When rhombohedral Pt16Sn16S15 (R3) (temperature: 600, grain: 50) is calculated with r2SCAN, the lattice thermal conductivity along [001] at 600 K obtained by solving the BTE with r2SCAN force constants is 2.98 W/m·K.